Simulation summary

1. Cl5Cs3Zn (I4/mcm, #140), +1% uniaxial strain parallel to [100]: GGA-PBEsol electron effective mass 0.42 m_e
2. AlB2GaN4 (Cm, #8), (100) in-plane biaxial strain of -2%: HSE06@PBE calculated band gap 5.46 eV
3. InAl2P2As (Imm2): HSE06@PBE calculated smallest direct gap 2.233 eV
4. OTl2, atomically thin sheet: WC calculated smallest direct gap 0.710 eV
5. GaAlN2 (P3m1), -0.8% biaxial strain in the (0001) plane: GW (G₀W₀@LDA) calculated smallest direct gap 4.191 eV
6. H2RbTl (P4/mmm, #123): vdW-DF-C09 electron effective mass 0.20 m_e
7. AsEuFe2P (I4mm, #107), -0.8% uniaxial strain parallel to [100]: r²SCAN+rVV10 magnetic moment 2.06 μB/atom
8. zinc-blende GaN: GLLB-SC calculated smallest direct gap 3.008 eV [experiment: band gap = 3.3 eV (zincblende, 0 K, direct)]
9. MgCdGe2P4 (I-4), +2.4% biaxial strain in the (001) plane: revTPSS electron effective mass 0.22 m_e
10. CuF2 (Pbca, #61): rVV10 (remark: not the ground state) calculated band gap 0.26 eV
11. YHfC4 (Pmmm), +0.5% biaxial strain in the (001) plane: GGA-PBEsol density of states within about 0.2 eV of the Fermi level 0.207 states/eV per atom, energy relative to the unstrained cell 0.939 meV/atom, mean in-plane stress, positive in tension 3.113 GPa
12. B1 BrNa, 2 GPa: GLLB-SC calculated band gap 7.94 eV [experiment: BrNa (NaCl structure, Fm-3m) at ambient pressure: band gap = 7.5 eV]
13. Cd2SSe (P4/mmm, #123), [001] axis strained by +1.6%, remaining dimensions unchanged: MACE-MPA-0 (machine-learned potential) energy relative to the unstrained cell 1.813 meV/atom, uniaxial stress, positive in tension 1.559 GPa
14. O2Ti (P3221, #154): GGA-PBE (remark: without LO-TO splitting) highest zone-center phonon 953 cm-1 [experiment: O2Ti (rutile, P42/mnm): highest zone-centre phonon = 826 cm⁻¹ (B2g, highest Raman-active mode)]
15. NiSi2 (Fm-3m, #225): revTPSS density of states within about 0.2 eV of the Fermi level 0.307 states/eV per atom, mean Fermi velocity 6.397 10⁵ m/s
16. CdPbTe2 (Pmn21, #31): rev-vdW-DF2 (remark: doubtful) electron effective mass 0.60 m_e